romarchite (tin monoxide), F-H pair (F(O)–Hᵢ), charge 0, C2 symmetry, nearly C2v | r²SCAN | mean distance from H to 2 Sn neighbours (for the defect's H): 1.931 Å | mean distance from F to 2 Sn neighbours (for the defect's F): 2.148 Å | net spin moment: 0 μB
reaction Hf(HN(CH3)2)(N(CH3)2)CpN* → Hf(N(CH3)2)CpN* + HN(CH3)2* on Hf/N-terminated HfN(100) | harmonic transition-state theory on RPBE//rev-vdW-DF2 (remark: the barrier may be far too high, as the path may not begin at the reactant's lowest pose; no saddle, as the path falls straight to the products) | log10 of the forward rate constant in s⁻¹ (200 °C): 8.6 | log10 of the forward rate constant in s⁻¹ (300 °C): 9.4 | log10 of the forward rate constant in s⁻¹ (400 °C): 10.0 | log10 of the backward rate constant in s⁻¹ (300 °C, per site at unit coverages): 3.1
gaseous MoCl5(SMe2), name: pentachloro(dimethyl sulfide)molybdenum | G0W0@ωB97X-D3(BJ)//ωB97X-D3(BJ) (remark: not checked against measurements) | binding energy of occupied level 19 (counted from the highest, with levels of like energy grouped): 20.8 eV | binding energy of occupied level 20 (counted from the highest, with levels of like energy grouped): 23.8 eV | binding energy of occupied level 21 (counted from the highest, with levels of like energy grouped): 24.2 eV | binding energy of occupied level 22 (counted from the highest, with levels of like energy grouped): 24.6 eV | binding energy of occupied level 23 (counted from the highest, with levels of like energy grouped): 25.1 eV | binding energy of occupied level 24 (counted from the highest, with levels of like energy grouped): 26.3 eV
a-Ga-Zn-O (cation ratio Ga:Zn = 5:1), O atom (bonded to 3 Ga and 1 Zn; 2.95 Å from the defect) at an O vacancy holding one H (charge -1; as H on metal; the missing O was bonded to 3 Ga; nearest metals Ga at 1.9 Å, Ga at 2.0 Å, Ga at 2.5 Å, Ga at 2.9 Å and Zn at 3.0 Å) | r²SCAN (remark: such values missed their lab check; a learned potential made the glass; metals trap two of the electrons; includes a lasting rearrangement of the glass) | quadrupole coupling C_Q of ¹⁷O: 3.42 MHz | field-gradient asymmetry η: 0.70
GeSe with an amorphous structure, reaction Ge-Se + H2O → Ge-OH + H-Se of one molecule with one Ge-Se bond, scissile bond of 2.4 Å chosen to give a low-energy product, attacked Ge center 4-fold coordinated by Se, departing Se 2-fold by Ge with a bond angle of 94° | transition-state theory on r2SCAN+rVV10 (remark: not checked against measurements; a learned potential made the glass; a higher saddle may lie on the way; no tunnelling or back reaction) | log10 of the prefactor in s⁻¹ (including the zero-point term, 900 °C): 12.3
amorphous In-Zn oxide (In:Zn = 5:1), In atom (bonded to 6 O at 2.11 to 2.44 Å), defect-free, quenched sample 4 | r²SCAN (remark: such values missed their lab check, which had only other elements; a learned potential made the glass) | quadrupole coupling C_Q of ¹¹⁵In: 165 MHz | field-gradient asymmetry η: 0.71
TiN(111) slab capped by a complete O plane in place of the next N plane, with one O–H bond per three capping O atoms, N atom (in C11H24HfN3, which has no bond to the surface; bonded to H, 2 C and Hf; donating 2 H bonds to O) of reacted HfCp(NMe2)3 (turned into C11H24HfN3 (with H from the slab, with no bond to the surface)), surface concentration Γ = 0.62 nm⁻² | PBEsol ΔSCF on r2SCAN+rVV10 geometries (remark: not checked against measurements; an idealized termination; other products may be lower; the hole is probably overscreened in this small cell; a charge-transfer final state, so the main line may lie higher) | core-level N 1s binding-energy shift (relative to N bonded to 2 C and Hf in gaseous HfCp(NMe2)3, a mean over 3 such atoms, after adding the adsorbate-free surface's work function): 1.93 eV
O vacancy with added S near the amorphous HfO₂/amorphous SiO₂ interface, 1.2 Å from interface 1 on the amorphous HfO₂ side | r²SCAN (remark: one site in one model; a metastable level in HSE06; includes a wider rearrangement of the stack; the same calculation in HSE06 missed its lab check) | transition level above valence band of amorphous HfO2 (+3/+2): 0.61 eV